Simulation summary

[r2SCAN meta-GGA] SrCd(SO4)2 (space group P-3, No. 147): average Bader volume of Sr = 17.1 Å3, average Bader volume of Cd = 14.9 Å3, average Bader volume of S = 3.5 Å3, average Bader volume of O = 15.6 Å3
[r2SCAN meta-GGA] Sc5Pt4Cu (space group P4/mmm, No. 123): average Bader volume of Sc = 10.4 Å3, average Bader volume of Pt = 25.5 Å3, average Bader volume of Cu = 21.7 Å3
[r2SCAN meta-GGA] Pd2GaAl4 (space group R-3m, No. 166): average Bader volume of Pd = 31.3 Å3, average Bader volume of Ga = 21.8 Å3, average Bader volume of Al = 9.6 Å3
[r2SCAN meta-GGA] CaMg3Ag2 (space group P6_3/mmc, No. 194): average Bader volume of Ca = 15.4 Å3, average Bader volume of Mg = 9.8 Å3, average Bader volume of Ag = 44.5 Å3
[r2SCAN meta-GGA] La2Pd2Pt (space group Immm, No. 71): average Bader volume of La = 21.3 Å3, average Bader volume of Pd = 22.8 Å3, average Bader volume of Pt = 26.8 Å3
[r2SCAN meta-GGA] Hf3CuO (space group Cmcm, No. 63): average Bader volume of Hf = 16.1 Å3, average Bader volume of Cu = 20.2 Å3, average Bader volume of O = 10.2 Å3
[r²SCAN+rVV10] Hf2TaSe6 (space group C2/m, No. 12): average Bader volume of Hf = 12.9 Å3, average Bader volume of Ta = 13.7 Å3, average Bader volume of Se = 30.3 Å3
[r2SCAN meta-GGA] LaAu3Ga2 (space group C2/m): average Bader volume of La = 22.2 Å3, average Bader volume of Au = 23.4 Å3, average Bader volume of Ga = 16.1 Å3
[r²SCAN+rVV10] TaPtTe5 (space group Cmcm): average Bader volume of Pt = 20.7 Å3, average Bader volume of Ta = 14.9 Å3, average Bader volume of Te = 32.4 Å3
[r2SCAN meta-GGA] Zr2CrNiIr2Al2 (space group P-4m2, No. 115): average Bader volume of Zr = 12.5 Å3, average Bader volume of Cr = 13.6 Å3, average Bader volume of Ni = 14.8 Å3, average Bader volume of Ir = 27.4 Å3, average Bader volume of Al = 8.2 Å3
[r²SCAN+rVV10] CsThTe2Br (space group P2_1/m, No. 11): average Bader volume of Cs = 39.7 Å3, average Bader volume of Th = 23.8 Å3, average Bader volume of Te = 50.6 Å3, average Bader volume of Br = 43.2 Å3
[r²SCAN+U+rVV10] MnInCl6 (space group C2, No. 5): average Bader volume of Mn = 9.4 Å3, average Bader volume of In = 13.5 Å3, average Bader volume of Cl = 29.1 Å3
[r²SCAN+rVV10] C4H10Cl2CuN2O4 (space group C2/c): average Bader volume of N = 12.8 Å3, average Bader volume of H = 3.3 Å3, average Bader volume of Cu = 11.2 Å3, average Bader volume of C = 6.4 Å3, average Bader volume of O = 16.8 Å3, average Bader volume of Cl = 30.1 Å3
[r2SCAN meta-GGA] Sb2O5 (space group C2/c): average Bader volume of Sb = 9.0 Å3, average Bader volume of O = 12.5 Å3
[r²SCAN+rVV10] Cs2KPaS4 (space group P2/m): average Bader volume of Cs = 38.6 Å3, average Bader volume of K = 20.5 Å3, average Bader volume of Pa = 19.5 Å3, average Bader volume of S = 34.4 Å3
[r2SCAN meta-GGA] Sc2TiAl (space group P4/mmm, No. 123): average Bader volume of Sc = 13.8 Å3, average Bader volume of Ti = 21.9 Å3, average Bader volume of Al = 31.4 Å3